When BaCuSn3 [I4mm] is calculated with PET-OMat-S (machine-learned potential), the C44 is 20.73 GPa, the VRH Poisson's ratio is 0.342, the aggregate compressional wave velocity VP is 3.204 km s⁻¹, the polycrystalline transverse sound velocity is 1.569 km s⁻¹ and the elastic-constant Debye temperature TD is 173.7 K.

When orthorhombic CdZn₂HgSTe₃ [Amm2] is calculated with rSCAN (remark: doubtful: it includes the strain energy of another functional's geometry), the excess enthalpy over a mechanical mixture of Amm2 CdHg₃STe₃ and Amm2 CdZn₃STe₃ is 13.13 meV/atom.

When trigonal Mg₃Mn₂HgSe₆ [P3m1] is calculated with r2SCAN+rVV10 (remark: not the ground state), the average volume per atom is 26.3 Å³/atom.

When Al2PSb [R3m] is calculated with hybrid DFT (HSE06), the calculated electronic band gap is 1.00 eV.

We ran HSE06+D3(BJ) on hexagonal SnSTe [P6₃mc] (+1% uniaxial strain along [1-100]) and found that its average DOS within approximately ±0.2 eV of the Fermi level is 0.094 states/eV per atom, its E_strain is 0.491 meV/atom and its uniaxial stress (tension positive) is 0.659 GPa.

We ran TASK on B3N2As [P3m1] (at 6 GPa) and found that its calculated electronic band gap is 0.00 eV.

We ran mBEEF on orthorhombic Zr₃TiN₄ [Pmm2] (remark: doubtful: it includes the strain energy of another functional's geometry) and found that its heat of formation is -1.75 eV per atom.

When Ru2Al3 [I4/mmm] is calculated with hybrid DFT (HSE06), the heat of formation is -0.90 eV per atom.